crystal & symmetry & system & functional & remark & result & measured \\
\hline
Hf2Mo3Si & P63/mmc & - & HSE06 & - & DOS within ~0.4 eV of EF 0.581 states/eV per atom & - \\
HfTa3WC5 & I4mm & (110) surface, 4.5 Å film & rev-vdW-DF2 & doubtful: it includes the strain energy of another functional's geometry & γ_surf 2.06 J m⁻² & - \\
Y5Rh2Pt & Fmmm & neutral Y-on-Rh antisite, 32-atom cell, from the pure elements & HSE06 & doubtful: it includes the strain energy of another functional's geometry & formation energy E_f 4.76 eV & - \\
cubic copper(II) sulfide (CuS) & No. 216 & - & HSE06 & - & computed band-gap energy 0.00 eV & - \\
stannite-type Cu2SiTe4Zn & - & Si-site Pb (Pb_Si), on 1 of 5 sublattice sites & HSE06 & doubtful & computed largest gap near EF 0.629 eV; computed energy gap between occupied and unoccupied states 0.629 eV & undoped Cu2SiTe4Zn (tetragonal, I-42m): band gap 1.47 eV \\
monoclinic ordered LaTe0.5Se0.25S0.25 & No. 10 & Se-site Cl (Cl_Se), on 1 of 4 sublattice sites & SOGGA & doubtful: the average over energy may be far from the value at the Fermi level itself, and can even change the other way & DOS within ~0.4 eV of EF 0.581 states/eV per atom & - \\
tetragonal Al6Au2Ba2Si3 & No. 107 & neutral Si vacancy (V_Si) (site 2 of 3), 26 atoms per supercell, pure elements as reference & r2SCAN+SOC & doubtful: it includes the strain energy of another functional's geometry & formation energy E_f 0.84 eV & - \\
Li3Ag4Au4 & Cm & - & OFR2 & - & DOS within ~0.4 eV of EF 0.260 states/eV per atom & - \\